Task: estimate the SevenNet-0 (machine-learned potential) result for Y2CoMnCSi2 in Cm.
Answer: bulk modulus B 121 GPa

Q: What does MACE-MPA-0 (machine-learned potential) give for Rb4ZnCdGeSn in Cm?
A: The bulk modulus B is 11 GPa.

Task: estimate the PET-OMat-S (machine-learned potential) result for C6 Mo2 Si3 Ti1 in P3m1.
Answer: bulk modulus B 191 GPa

Task: estimate the GGA-PBEsol result for LaIrPtSi2 in P4/nmm.
Answer: bulk modulus B 172 GPa

Q: What does GGA-PBEsol give for the Fe-Co-Ga compound FeCoGa in I4mm?
A: The bulk modulus B is 169 GPa.

Task: estimate the GGA-PBEsol result for SrRh2Si2 (strontium rhodium silicide) in I4/mmm.
Answer: bulk modulus B 109 GPa

Q: What does r²SCAN give for the Hf-Ni-Ga-Bi compound Hf2Ni2GaBi in P-4m2?
A: The bulk modulus B is 136 GPa.

Q: What does MACE-MPA-0 (machine-learned potential) give for CuAlTe2 (copper aluminum telluride) in R3m?
A: The bulk modulus B is 47 GPa.

Q: What does SevenNet-0 (machine-learned potential) give for YNi3B2 (yttrium nickel boride) in P6/mmm?
A: The bulk modulus B is 181 GPa.

Task: estimate the GGA-PBEsol result for VNbFe4 in F-43m (remark: doubtful).
Answer: bulk modulus B 210 GPa

Q: What does r²SCAN give for Pd5Ag2S (palladium silver sulfide) in I4mm?
A: The bulk modulus B is 121 GPa.

Q: What does r²SCAN give for Ni4BPb in P4/mmm?
A: The bulk modulus B is 155 GPa.

Task: estimate the GGA-PBEsol result for orthorhombic perovskite CaTiO3.
Answer: bulk modulus B 186 GPa
Measurements on CaTiO3 (Pnma) find a bulk modulus of 176 GPa.

Task: estimate the r²SCAN result for γ-TiAl in P4/mmm.
Answer: bulk modulus B 121 GPa
Measurements on TiAl (γ, P4/mmm) find a bulk modulus of 111 GPa.

Q: What does MACE-MPA-0 (machine-learned potential) give for TiPdS2 (titanium palladium sulfide) in P-6m2?
A: The bulk modulus B is 80 GPa.

Task: estimate the GGA-PBEsol result for Pb3S2Se in C2/c.
Answer: bulk modulus B 58 GPa